When the (0 1 0) facet of EuH2 (Pnma, orthorhombic) (7.3 Å thick film) is calculated with GGA-PBEsol, the magnetic moment per atom is 2.33 μ_B/atom.

When the (1 1 0) facet of CaIrO3 (Cmcm, orthorhombic) (12.1 Å thick film) is calculated with BLYP (remark: doubtful), the magnetic moment per atom is 0.00 μ_B/atom.

When ordered PuAs0.75P0.25 (Pm-3m, cubic) is calculated with r2SCAN meta-GGA, the magnetic moment per atom is 2.50 μ_B/atom.

We ran HISS on the (001) surface of Co8Ga (I4/mmm) (5.2 Å film) and found that its magnetic moment per atom is 1.69 μ_B/atom.

We ran r2SCAN+rVV10 on the (1 0 0) facet of Nb2Fe (I4/mmm, tetragonal) (6.2 Å thick film) and found that its magnetic moment per atom is 0.67 μ_B/atom.

When the (1 0 0) facet of PtNi2 (C2/m, monoclinic) (3.9 Å thick film) is calculated with N12, the magnetic moment per atom is 0.66 μ_B/atom.

We ran r2SCAN meta-GGA on the (0 1 0) facet of U2CrN3 (Immm, orthorhombic) (7.4 Å thick film) (remark: doubtful) and found that its magnetic moment per atom is 0.68 μ_B/atom.

When the (0 0 1) facet of FeNb2O6 (C2/m, monoclinic) (6.0 Å thick film) is calculated with GGA-PBEsol, the magnetic moment per atom is 0.44 μ_B/atom.

We ran HSE06 hybrid DFT on Na2IrO4 (C2/m) and found that its magnetic moment per atom is 0.14 μ_B/atom.

We ran r2SCAN meta-GGA on MnZn12 (Im-3, cubic) and found that its magnetic moment per atom is 0.27 μ_B/atom.

We ran TASK on the (0 1 0) facet of TiVO4 (P2_1/m, monoclinic) (7.3 Å thick film) and found that its magnetic moment per atom is 0.17 μ_B/atom.

We ran HSE06 hybrid DFT on Cs2CuMnI5Cl (Fmm2) and found that its magnetic moment per atom is 0.40 μ_B/atom.

We ran GGA-PBEsol on Mn2Fe2PdPt5Ni6 (Fmm2, orthorhombic) and found that its magnetic moment per atom is 1.18 μ_B/atom.

We ran GGA-PBEsol on the (1 0 0) facet of NdRu2P2 (I4/mmm, tetragonal) (4.0 Å thick film) (remark: not the ground state; doubtful: the run may have ended in a false, metastable or unconverged electronic or spin state) and found that its magnetic moment per atom is 0.02 μ_B/atom.

When the (100) surface of MnCoGa (I4mm) (5.9 Å film) is calculated with GGA-PBEsol, the magnetic moment per atom is 1.55 μ_B/atom.

When PtCo3Rh2Al6 (Amm2, orthorhombic) is calculated with GGA-PBEsol (remark: doubtful), the magnetic moment per atom is 0.04 μ_B/atom.

We ran HISS on the (11-20) facet of CrTi2ZrN4 (R3m, rhombohedral) (6.1 Å thick film) and found that its magnetic moment per atom is 0.37 μ_B/atom.

When the (10-10) facet of Fe3Sn (P6_3/mmc, hexagonal) (13.9 Å thick film) is calculated with HSE06 hybrid DFT, the magnetic moment per atom is 2.07 μ_B/atom.

We ran BEEF-vdW on the (11-20) facet of Mn4ZnGaC2 (P-6m2, hexagonal) (7.1 Å thick film) and found that its magnetic moment per atom is 1.02 μ_B/atom.

We ran GGA-PBEsol on rutile-type CrO2 and found that its magnetic moment per atom is 0.67 μ_B/atom. When it is measured, the saturation moment per atom is 0.69 μB (rutile).

We ran rVV10 on a two-dimensional crystal of Mo2VSe6 (Cm, monoclinic) (1L nanosheet) and found that its magnetic moment per atom is 0.11 μ_B/atom.

When UAs (Pm-3m) is calculated with r2SCAN+SOC, the magnetic moment per atom is 1.42 μ_B/atom.

We ran rev-vdW-DF2 on SnVPtS6 (Cm) and found that its magnetic moment per atom is 0.11 μ_B/atom.

We ran GGA-PBEsol on the (1 1 0) facet of Fe5Pt2PdNi2 (P4/mmm, tetragonal) (7.4 Å thick film) and found that its magnetic moment per atom is 1.69 μ_B/atom.

When the (0 0 1) facet of LaFeAl4 (Pmma, orthorhombic) (6.9 Å thick film) is calculated with optPBE-vdW, the magnetic moment per atom is 0.28 μ_B/atom.

We ran GGA-PBEsol on Ba2NiB2O6 (C2/m) and found that its magnetic moment per atom is 0.18 μ_B/atom.

We ran SCAN+rVV10 on LiNd2O3H (Immm, orthorhombic) and found that its magnetic moment per atom is 0.86 μ_B/atom.

When a two-dimensional crystal of TiCo2Se3 (P2_1/m, monoclinic) (1L nanosheet) is calculated with r2SCAN meta-GGA, the magnetic moment per atom is 0.64 μ_B/atom.

When a two-dimensional crystal of NiPSe3 (C2/m, monoclinic) (1L nanosheet) is calculated with HSE06 hybrid DFT (remark: not the ground state), the magnetic moment per atom is 0.40 μ_B/atom.

When the (11-20) surface of CsInVCl6 (P312) (6.5 Å film) is calculated with GGA-PBEsol (remark: not the ground state), the magnetic moment per atom is 0.33 μ_B/atom.

When Co2Si (Pnma) is calculated with DFT-LDA, the magnetic moment per atom is 0.10 μ_B/atom.

When the (1 1 0) facet of MgFeIr2 (Fm-3m, cubic) (4.3 Å thick film) is calculated with PBEsol+SOC, the magnetic moment per atom is 0.62 μ_B/atom.